Calculated properties

ZB gallium(III) arsenide, B-vacancy pair (BGa–VAs), most stable configuration of each charge state / DD-r2SCAN / relaxation volume ΔV_rel of the +3 charge state, Fermi energy at the valence band edge: 7.7 Å^3 / relaxation volume (charge state +3, electron reservoir at the CBM): 62.4 Å^3 / dΔE_f/dε for (001) in-plane biaxial strain (positive in tension), q = +3, εF = 0 at the VBM: -41 meV/% / strain derivative of the defect formation energy for uniaxial stress along [110] (tensile strain positive), charge state +3, EF at the VBM, minimum over defect orientations: -43 meV/% / max. dE_f/dε over orientations (uniaxial stress ∥ [110], tensile ε > 0, q = +3, EF = E_VBM): 3 meV/%
tantalum mononitride (TaN) (P-6m2, hexagonal), C at an interstitial site (C_i), most stable site, C takes a site of N and pushes that atom out, C next to 1 N, host N displaced off the lattice sites / r2SCAN (remark: rough, from a coarse k-mesh) / Ω_rel: 13.0 Å^3
theta-aluminum oxide, N-vacancy pair (NO–VAl), most stable configuration of each charge state / r2SCAN (remark: not checked against measurements) / relaxation volume of the defect with charge 0: 2.2 Å^3
w-aluminum nitride, H at an interstitial site (H_i), in the lowest-lying minimum on its diffusion path / HSE06 (remark: not checked against measurements) / relaxation volume ΔV_rel of the -1 charge state, Fermi energy at the valence band edge: 4.0 Å^3 / relaxation volume (charge state -1, electron reservoir at the CBM): -3.0 Å^3
diamond cubic Si (Fd-3m), N on Si's site next to interstitial O, in its lowest form at each charge / r2SCAN / relaxation volume of the defect with charge 0: -7.1 Å^3 / min. slope of formation energy vs. (001) biaxial tensile strain across orientational variants of the defect, charge 0: 46 meV/% / maximum dE_f/dε over defect orientations for biaxial tensile strain in the (001) plane, charge state 0: 67 meV/% / lowest slope of formation energy vs. tensile strain among defect orientations, uniaxial stress along [110], charge 0: -92 meV/% / strain derivative of the defect formation energy for uniaxial stress along [110] (tensile strain positive), charge state 0, maximum over defect orientations: 135 meV/%
β-silicon nitride (P6_3/m, hexagonal), Al-vacancy pair (AlSi–VN), most stable configuration of each charge state / HSE06 (remark: not checked against measurements) / relaxation volume of the defect with charge 0: -0.3 Å^3 / dE_f/dε for biaxial strain in the (001) plane, tension positive, q = 0: 57 meV/% / lowest slope of formation energy vs. tensile strain among defect orientations, uniaxial stress along [100], charge 0: -10 meV/% / strain derivative of the defect formation energy for uniaxial stress along [100] (tensile strain positive), charge state 0, maximum over defect orientations: 36 meV/%
wurtzite GaN (P63mc), As on Ga's site, in its lowest form at each charge / DD-r2SCAN (remark: not checked against measurements) / relaxation volume ΔV_rel of the +2 charge state, Fermi energy at the valence band edge: 0.2 Å^3 / relaxation volume (charge state +2, electron reservoir at the CBM): 12.3 Å^3 / dΔE_f/dε for (001) in-plane biaxial strain (positive in tension), q = +2, εF = 0 at the VBM: -63 meV/% / dE_f/dε (uniaxial stress ∥ [100], tensile ε > 0, q = +2, EF = E_VBM): -21 meV/%
IGZO (InGaZnO4) (P2/m, monoclinic), Sn-vacancy pair (SnIn–VGa), cation-ordered structure, lowest-energy configuration for each charge state / DD-r2SCAN (remark: not checked against measurements) / relaxation volume ΔV_rel of the -1 charge state, Fermi energy at the valence band edge: 2.7 Å^3 / relaxation volume (charge state -1, electron reservoir at the CBM): -1.0 Å^3
copper dialuminide (CuAl2) (I4/mcm, tetragonal), boron trapped by the aluminum vacancy, B adjacent to 4 Al and 4 Cu / r2SCAN (remark: rough, from a coarse k-mesh) / Ω_rel: -4.5 Å^3
zirconium trialuminide (Al3Zr) (I4/mmm, tetragonal), substitutional O (O_Al) in the off-centre configuration, Wyckoff position 4c (Al), D0_23 phase / r2SCAN / relaxation volume in a 200-site supercell: 0.6 Å^3 / shortest defect–Al distance: 1.81 angstrom / off-center displacement of the O defect atom: 1.42 angstrom / Bader charge on the O point-defect atom: -1.71 e
tungsten (W) (Im-3m, cubic), F at an interstitial site (F_i), F at its preferred site, with 4 W in its coordination shell / r2SCAN (remark: rough, from a coarse k-mesh) / Ω_rel: 11.0 Å^3
monoclinic hafnia (P2_1/c, monoclinic), La on the Hf site (LaHf), most stable configuration of each charge state / r2SCAN (remark: not checked against measurements) / relaxation volume of the defect with charge 0: 13.4 Å^3
carbon (C) (Fd-3m, cubic), C-site Ge at the (111) ISF, q = 0 / r2SCAN (VASP) / relaxation volume far from the fault: 11.0 Å^3
alpha-quartz silicon dioxide, As-O pair (As_Si–O_i), most stable configuration of each charge state / DD-r2SCAN (remark: not checked against measurements) / relaxation volume ΔV_rel of the -1 charge state, Fermi energy at the valence band edge: 31.7 Å^3 / relaxation volume (charge state -1, electron reservoir at the CBM): 11.0 Å^3 / dΔE_f/dε for (001) in-plane biaxial strain (positive in tension), q = -1, εF = 0 at the VBM: -196 meV/% / strain derivative of the defect formation energy for uniaxial stress along [100] (tensile strain positive), charge state -1, EF at the VBM, minimum over defect orientations: -110 meV/% / max. dE_f/dε over orientations (uniaxial stress ∥ [100], tensile ε > 0, q = -1, EF = E_VBM): -65 meV/%
3C-silicon carbide (F-43m, cubic), vacancy on the C sublattice (VC), most stable configuration of each charge state / DD-r2SCAN (remark: not checked against measurements) / relaxation volume ΔV_rel of the +1 charge state, Fermi energy at the valence band edge: -1.2 Å^3 / relaxation volume (charge state +1, electron reservoir at the CBM): -1.5 Å^3 / (dE_f/dε_∥)_min over orientations, (001) biaxial strain, tension positive, q = +1, EF = E_VBM: -37 meV/% / maximum dE_f/dε over defect orientations for biaxial tensile strain in the (001) plane, q = +1, EF at the VBM: 146 meV/% / strain derivative of the defect formation energy for uniaxial stress along [110] (tensile strain positive), charge state +1, EF at the VBM, minimum over defect orientations: -20 meV/% / max. dE_f/dε over orientations (uniaxial stress ∥ [110], tensile ε > 0, q = +1, EF = E_VBM): 77 meV/%
rhodium silicide (RhSi) (Pnma, orthorhombic), Ti on the Si site (TiSi) / r2SCAN / relaxation volume in a 192-site supercell: 5.0 Å^3 / shortest defect–Rh distance: 2.44 angstrom / off-center displacement of the Ti defect atom: 0.08 angstrom / Bader charge on the Ti point-defect atom: 1.51 e
hexagonal lanthana, H at an interstitial site (H_i), most stable configuration of each charge state / HSE06 (remark: not checked against measurements) / relaxation volume ΔV_rel of the -1 charge state, Fermi energy at the valence band edge: 3.5 Å^3 / relaxation volume (charge state -1, electron reservoir at the CBM): 2.6 Å^3 / dΔE_f/dε for (001) in-plane biaxial strain (positive in tension), q = -1, εF = 0 at the VBM: -92 meV/% / dE_f/dε (uniaxial stress ∥ [100], tensile ε > 0, q = -1, EF = E_VBM): -16 meV/%
zinc-blende Si0.5Ge0.5 (F-43m, cubic), Cr at an interstitial site (Cr_i), ordered phase of the alloy, minimum-energy defect configuration at each q / r2SCAN (remark: not checked against measurements) / relaxation volume ΔV_rel of the +1 charge state, Fermi energy at the valence band edge: 10.9 Å^3 / relaxation volume (charge state +1, electron reservoir at the CBM): 8.1 Å^3 / dΔE_f/dε for (001) in-plane biaxial strain (positive in tension), q = +1, εF = 0 at the VBM: -74 meV/% / dE_f/dε (uniaxial stress ∥ [110], tensile ε > 0, q = +1, EF = E_VBM): -36 meV/%
face-centered cubic rhodium metal, Nb–vacancy pair (NbRh–VRh), in the lowest-lying minimum on its diffusion path / PBEsol (remark: a rival form or path lies close; this method missed its lab check) / Ω_rel: -1.6 Å^3
rutile germania, N-H pair (N_O–H_i), most stable configuration of each charge state / DD-r2SCAN (remark: not checked against measurements) / relaxation volume of the defect with charge 0: 3.3 Å^3 / dE_f/dε for biaxial strain in the (001) plane, tension positive, q = 0: -80 meV/% / lowest slope of formation energy vs. tensile strain among defect orientations, uniaxial stress along [100], charge 0: -59 meV/% / strain derivative of the defect formation energy for uniaxial stress along [100] (tensile strain positive), charge state 0, maximum over defect orientations: 17 meV/%
L12 scandium trialuminide (Pm-3m, cubic), Li on the Al site (LiAl) / PBEsol (remark: not checked against measurements) / Ω_rel: 1.5 Å^3 / lowest (most negative or least positive) strain derivative of the formation energy among defect orientations, (001) biaxial tension: -16 meV/% / upper bound over defect orientations of the formation energy change per unit tensile biaxial strain in the (001) plane: -8 meV/% / strain sensitivity of the defect formation energy under [100] uniaxial tensile stress, signed minimum over orientations: -10 meV/% / strain derivative of the defect formation energy for uniaxial stress along [100] (tensile strain positive), maximum over defect orientations: -3 meV/%
cobalt monosilicide (CoSi) (P2_13, cubic), Ti on the Co site (TiCo) / r2SCAN (remark: it's magnetic in only some functionals) / relaxation volume in a 216-site supercell: 10.4 Å^3 / shortest defect–Si distance: 2.38 angstrom / Bader charge on the Ti point-defect atom: 1.25 e / local magnetic moment of the Ti defect atom, positive when parallel to the cell's total moment: 0.56 μB
ordered Hf0.5Zr0.5O2 (Pc, monoclinic), oxygen divacancy (VO–VO), ordered phase of the alloy, minimum-energy defect configuration at each q / r2SCAN (remark: the pair may not be bound; not checked against measurements) / relaxation volume ΔV_rel of the +4 charge state, Fermi energy at the valence band edge: -0.1 Å^3 / relaxation volume (charge state +4, electron reservoir at the CBM): 8.2 Å^3 / dΔE_f/dε for (001) in-plane biaxial strain (positive in tension), q = +4, εF = 0 at the VBM: 35 meV/% / dE_f/dε (uniaxial stress ∥ [100], tensile ε > 0, q = +4, EF = E_VBM): 19 meV/%
zirconium disilicide (ZrSi2) (Cmcm, orthorhombic), W on the Zr site (WZr) / r2SCAN / relaxation volume in a 216-site supercell: -9.0 Å^3 / shortest defect–Si distance: 2.67 angstrom / off-center displacement of the W defect atom: 0.15 angstrom / Bader charge on the W point-defect atom: 0.39 e
α-Ti (P63/mmc), Si on Ti's site next to a vacancy of Ti, in the lowest form on its migration path / r2SCAN (remark: a rival form or path lies close; the same calculation in PBEsol missed its lab check) / Ω_rel: -13.2 Å^3
monoclinic gallium(III) oxide, C-C pair (CO–CO), most stable configuration of each charge state / r2SCAN (remark: not checked against measurements) / relaxation volume ΔV_rel of the +1 charge state, Fermi energy at the valence band edge: 6.7 Å^3 / relaxation volume (charge state +1, electron reservoir at the CBM): 14.0 Å^3
alpha-aluminum, Pd–vacancy pair (PdAl–VAl), in the lowest-lying minimum on its diffusion path / RPBE (remark: a rival form or path lies close; the same calculation in PBEsol missed its lab check) / Ω_rel: -9.8 Å^3
bcc niobium metal, Al–vacancy pair (AlNb–VNb), in the lowest-lying minimum on its diffusion path / r2SCAN (remark: a rival form or path lies close; the same calculation in PBEsol missed its lab check) / Ω_rel: -10.5 Å^3
NiSi (Pnma), Ir on Si's site / r2SCAN / relaxation volume in a 192-site supercell: 2.5 Å^3 / shortest defect–Ni distance: 2.45 angstrom / off-center displacement of the Ir defect atom: 0.43 angstrom / Bader charge on the Ir point-defect atom: -0.85 e
c-indium(III) oxide, Na at an interstitial site (Na_i), in the lowest-lying minimum on its diffusion path / PBEsol (remark: a rival form or path lies close; not checked against measurements) / relaxation volume ΔV_rel of the +1 charge state, Fermi energy at the valence band edge: 8.5 Å^3 / relaxation volume (charge state +1, electron reservoir at the CBM): 13.8 Å^3
zinc-blende boron nitride, Fe on the B site (FeB), most stable configuration of each charge state / HSE06 (remark: not checked against measurements) / relaxation volume ΔV_rel of the +1 charge state, Fermi energy at the valence band edge: 7.5 Å^3 / relaxation volume (charge state +1, electron reservoir at the CBM): 8.0 Å^3 / dΔE_f/dε for (001) in-plane biaxial strain (positive in tension), q = +1, εF = 0 at the VBM: -295 meV/% / dE_f/dε (uniaxial stress ∥ [110], tensile ε > 0, q = +1, EF = E_VBM): -149 meV/%
cobalt disilicide (CoSi2) (Fm-3m, cubic), Ga on the Co site (GaCo) / r2SCAN / relaxation volume in a 192-site supercell: 9.7 Å^3 / shortest defect–Si distance: 2.48 angstrom / Bader charge on the Ga point-defect atom: -0.47 e